formula & system & method & remark & indium-115 quadrupolar coupling C_Q [MHz] & EFG asymmetry parameter η \\
\hline
melt-quenched amorphous InGaZnO$_4$ (quench rate 270 K/ps) & In atom (bonded to 6 O; 3.86 Å from the defect) at interstitial H (charge -1; as H on metal; nearest metals Zn at 1.6 Å, In at 2.1 Å, Ga at 2.3 Å, Ga at 2.9 Å and Ga at 3.0 Å) & r²SCAN & such values missed their lab check, which had only other elements; a learned potential made the glass; usually not the lowest form at this charge & -291 & 0.63 \\